Calculated properties

With optPBE-vdW, we obtain for the neutral point defect Ni(Ti) (15-fold site) in Ti10NiSnSb4 [C2, #5] (calculated in a cell of 32 atoms) an average DOS within approximately ±0.4 eV of the Fermi level of 1.058 states/eV per atom.
Calculations on Sr2In [P31m] with MS-B86bl yield an average DOS within approximately ±0.4 eV of the Fermi level of 0.896 states/eV per atom.
Calculations on the neutral point defect Ar(i) in In3Se2 [R-3m, #166] (calculated in a cell of 35 atoms) with r2SCAN+D3(BJ)-ATM yield an average DOS within approximately ±0.4 eV of the Fermi level of 0.224 states/eV per atom.
With HSE06, we obtain for the neutral point defect Al(Sb) (site 5 of 6) in Ga6AlAsSb6 [R3m, #160] (calculated in a cell of 42 atoms) an average DOS within approximately ±0.4 eV of the Fermi level of 0.151 states/eV per atom.
Calculations on the point defect In(Al) in LiMoOsAl [F-43m, #216] (on 1 of 8 sublattice sites) with v2-sregTM yield an average DOS within approximately ±0.4 eV of the Fermi level of 0.214 states/eV per atom.
Calculations on the point defect Ge(C) in Ti2AlC MAX phase [P63/mmc, #194] (on 1 of 8 sublattice sites) with r2SCAN yield an average DOS within approximately ±0.4 eV of the Fermi level of 0.404 states/eV per atom.
With r2SCAN, we obtain for VRu3Si2 [P4/mmm, #123] an average DOS within approximately ±0.4 eV of the Fermi level of 0.382 states/eV per atom, a spin polarisation in the vicinity of the Fermi level of 40.05 % and a maximum site-projected spin moment of 1.149 μB.
With r2SCAN, we obtain for VMn2Al5 [I4/mmm, #139] (remark: doubtful) an average DOS within approximately ±0.4 eV of the Fermi level of 0.413 states/eV per atom, a spin polarisation in the vicinity of the Fermi level of -24.58 % and a maximum site-projected spin moment of 2.879 μB.
Calculations on Hf2NiAl3 [R-3m, #166] with HSE06 yield an average DOS within approximately ±0.4 eV of the Fermi level of 0.560 states/eV per atom.
Calculations on the neutral point defect Ni(Ge) (next to 6 Ni and 3 Ta) in TaNiGe [P-62m, #189] (calculated in a cell of 27 atoms) with PBEsol yield an average DOS within approximately ±0.4 eV of the Fermi level of 0.635 states/eV per atom.
Calculations on the neutral point defect Ga(Al) (next to 3 P and 1 Sb) in ordered Ga0.6Al0.4P0.4Sb0.6 [R3m, #160] (calculated in a cell of 30 atoms) with r2SCAN yield an average DOS within approximately ±0.4 eV of the Fermi level of 0.034 states/eV per atom.
Calculations on the neutral point defect H(i) in Mg14GaSn [Amm2, #38] (calculated in a cell of 32 atoms) with r2SCAN yield an average DOS within approximately ±0.4 eV of the Fermi level of 0.357 states/eV per atom.